Computed values

We ran DFT (LDA) on Hf2 S3 Se5 Sn2 (space group Cm, monoclinic) (remark: doubtful: it includes the strain energy of another functional's geometry) and found that its mixing energy relative to HfSnS4 and HfSnSe4 in the P3m1 structure is -4.137 meV/atom.